Simulation summary

compound & space group & case & functional & remark & result \\
\hline
NiCu$_2$Sn$_4$ & R-3m, no. 166 & - & r2SCAN & - & a 4.208 Å; lattice constant c 26.61 Å; mass per unit volume 8.067 g cm⁻³; average nearest-neighbor distance ⟨d$_{NN}$⟩ 2.581 Å; min. internuclear distance 2.485 Å \\
strontium nitride fluoride & Fd-3m, no. 227 & - & vdW-DF2 & doubtful: it includes the strain energy of another functional's geometry & formation energy -2.12 eV per atom \\
Sn$_3$GeSi$_2$ & Cm, no. 8 & Sn-site In (In$_{\mathrm{Sn}}$) (site 2 of 6), substituted fraction x = 1/18 & HSE06 & doubtful & substitutional energy 0.54 eV \\
Sc$_6$RuP$_2$(10-10) surface & P-62m, no. 189 & 6.2-Å-thick slab & PBEsol & - & vacuum work function 3.08 eV \\
Sc3Ag2Ga4 & C2/m & (001) surface, 21.8 Å film & r2SCAN+rVV10 & - & vacuum work function 4.21 eV \\
Heusler ScNi$_2$In & - & - & optB88-vdW & - & DOS within ~0.4 eV of E$_F$ 0.675 states/eV per atom \\
barium chromate(VI) & Cmcm, no. 63 & (0 0 1) face, 11.9-Å-thick slab & TASK & - & ionization energy 7.13 eV \\
Hf6CuGa2 & P-62m & neutral Ga-on-Hf antisite (14-fold site), 27-atom cell, from the pure elements & PBEsol & - & E$_{form}$ -0.37 eV \\